Computed values

compound; space group; theory; result
VRhSb; F-43m; r2SCAN meta-GGA; "stiffness matrix element C11 202 GPa; stiffness matrix element C12 115 GPa; stiffness matrix element C44 47.2 GPa"
Rh3ZnB; P63/mmc; r2SCAN meta-GGA; formation enthalpy -0.27 eV atom⁻¹